First-principles data

r²SCAN + spin-orbit coupling predicts that Sn$_2$SrSe$_3$ (space group P-3m1, #164) has a valence-band spin-splitting energy of 0.00 meV, a linear-in-k valence-band spin-splitting parameter of 0.00 eV Å, a spin splitting of the conduction band of 0.00 meV and a spin-splitting coefficient α for conduction electrons of 0.00 eV Å. r²SCAN + spin-orbit coupling gives ordered Rb1.5K0.5CuP (space group Pm) a valence-band spin-splitting energy of 0.00 meV and a spin splitting of the conduction band of 0.00 meV. r²SCAN + spin-orbit coupling predicts that BiInPd$_2$Zr$_2$ (space group I-42d, #122) has a valence-band spin-splitting energy of 0.00 meV, a spin splitting of the conduction band of 17 meV and a spin-splitting coefficient α for conduction electrons of 0.41 eV Å. r²SCAN + spin-orbit coupling predicts that C$_3$H$_6$N$_7$NaO$_2$ (space group C2/c, #15) has a valence-band spin-splitting energy of 0.00 meV, a linear-in-k valence-band spin-splitting parameter of 0.00 eV Å, a spin splitting of the conduction band of 0.00 meV and a spin-splitting coefficient α for conduction electrons of 0.00 eV Å. r²SCAN + spin-orbit coupling predicts that Ca(HSeO$_3$)$_2$·H$_2$O (space group P-1, #2) has a valence-band spin-splitting energy of 0.00 meV, a linear-in-k valence-band spin-splitting parameter of 0.00 eV Å, a spin splitting of the conduction band of 0.00 meV and a spin-splitting coefficient α for conduction electrons of 0.00 eV Å. r²SCAN + spin-orbit coupling predicts that H$_3$BO$_3$ (boric acid) (space group P3$_2$, #145) has a valence-band spin-splitting energy of 0.00 meV and a spin splitting of the conduction band of 0.00 meV. r²SCAN + spin-orbit coupling predicts that Cu2HfTeSeS (space group C2/m) has a valence-band spin-splitting energy of 0.00 meV, a linear-in-k valence-band spin-splitting parameter of 0.00 eV Å, a spin splitting of the conduction band of 0.00 meV and a spin-splitting coefficient α for conduction electrons of 0.00 eV Å. r²SCAN + spin-orbit coupling gives C$_{10}$H$_6$Cl$_6$HgN$_2$ (space group P-4b2, #117) a valence-band spin-splitting energy of 7 meV and a spin splitting of the conduction band of 0.00 meV. r²SCAN + spin-orbit coupling gives C$_{14}$H$_{12}$N$_2$S$_4$ (space group P2$_1$/c, #14) a valence-band spin-splitting energy of 0.00 meV, a linear-in-k valence-band spin-splitting parameter of 0.00 eV Å, a spin splitting of the conduction band of 0.00 meV and a spin-splitting coefficient α for conduction electrons of 0.00 eV Å. r²SCAN + spin-orbit coupling gives Rb2SrZrSe4 (space group P2/m) a valence-band spin-splitting energy of 0.00 meV, a linear-in-k valence-band spin-splitting parameter of 0.00 eV Å, a spin splitting of the conduction band of 0.00 meV and a spin-splitting coefficient α for conduction electrons of 0.00 eV Å. r²SCAN + spin-orbit coupling gives Cs$_2$P$_2$S$_6$ (space group Immm, #71) a valence-band spin-splitting energy of 0.00 meV, a linear-in-k valence-band spin-splitting parameter of 0.00 eV Å, a spin splitting of the conduction band of 0.00 meV and a spin-splitting coefficient α for conduction electrons of 0.00 eV Å. r²SCAN + spin-orbit coupling gives Cu$_4$La$_4$Cs$_2$S$_9$ (space group C2/m, #12) a valence-band spin-splitting energy of 0.00 meV, a linear-in-k valence-band spin-splitting parameter of 0.00 eV Å, a spin splitting of the conduction band of 0.00 meV and a spin-splitting coefficient α for conduction electrons of 0.00 eV Å. r²SCAN + spin-orbit coupling gives SrSnO3 (space group Imma) a valence-band spin-splitting energy of 0.00 meV, a linear-in-k valence-band spin-splitting parameter of 0.00 eV Å, a spin splitting of the conduction band of 0.00 meV and a spin-splitting coefficient α for conduction electrons of 0.00 eV Å. r²SCAN + spin-orbit coupling predicts that C$_{10}$H$_{20}$Br$_2$GeS$_4$ (space group P2/c, #13) has a valence-band spin-splitting energy of 0.00 meV, a linear-in-k valence-band spin-splitting parameter of 0.00 eV Å, a spin splitting of the conduction band of 0.00 meV and a spin-splitting coefficient α for conduction electrons of 0.00 eV Å. r²SCAN + spin-orbit coupling predicts that Cs$_2$Hg$_2$I$_4$Br$_2$·H$_2$O (space group Pc, #7) has a valence-band spin-splitting energy of 22 meV, a linear-in-k valence-band spin-splitting parameter of 0.29 eV Å, a spin splitting of the conduction band of 0.00 meV and a spin-splitting coefficient α for conduction electrons of 0.08 eV Å. r²SCAN + spin-orbit coupling gives TlMgVO4 (space group F-43m) a valence-band spin-splitting energy of 0.00 meV, a spin splitting of the conduction band of 62 meV and a spin-splitting coefficient α for conduction electrons of 0.36 eV Å.